Task: estimate the AM05 result for Zn₃SeTe₂ in C222, #21.
Answer: average electron effective mass 0.09 mₑ

Task: estimate the r²SCAN result for ordered Hf₀.₅Zr₀.₅O₂ in Pc, #7 (+2% biaxial strain parallel to (100), zero out-of-plane strain).
Answer: average electron effective mass 1.39 mₑ

Task: estimate the GLLB-SC result for WS₂ in P6₃/mmc, #194 (uniaxial strain ∥ [11̄00]: +1.5%) (remark: doubtful).
Answer: average electron effective mass 0.55 mₑ

Task: estimate the GGA-PBEsol result for KScHf₂O₆ in Amm2, #38 (remark: doubtful).
Answer: average electron effective mass 1.86 mₑ

Q: What does GGA-PBE give for Bi₂VAsO₈ in I4̄, #82?
A: The average electron effective mass is 2.31 mₑ.

Q: What does r²SCAN give for MgCdZnSe3 in P3m1?
A: The average electron effective mass is 0.15 mₑ.

Q: What does GGA-PBE give for LuGaAl₂O₆ in R3, #146?
A: The average electron effective mass is 0.37 mₑ.

Task: estimate the r²SCAN result for ordered Sc₀.₅In₀.₂₅Al₀.₂₅N in R3m, #160 (R3m-ordered, unlike-pair fraction 30%).
Answer: average electron effective mass 0.61 mₑ

Task: estimate the LDA result for SeBr in Aea2, #41 (at a pressure of 4 GPa).
Answer: average electron effective mass 0.27 mₑ

Task: estimate the optB88-vdW result for wurtzite AlSb (+2.25% biaxial strain parallel to (0001), zero out-of-plane strain).
Answer: average electron effective mass 0.15 mₑ
Measurements on unstrained AlSb (F-43m) find an electron mass of 0.39 m_e (300 K).

Task: estimate the r²SCAN result for Li₂BiNbO₆ in R3̄, #148 ((0001) plane strained biaxially by +0.5%).
Answer: average electron effective mass 0.66 mₑ

Task: estimate the GGA-PBE result for Ba2ZrSnO6 in P4/mmm.
Answer: average electron effective mass 0.32 mₑ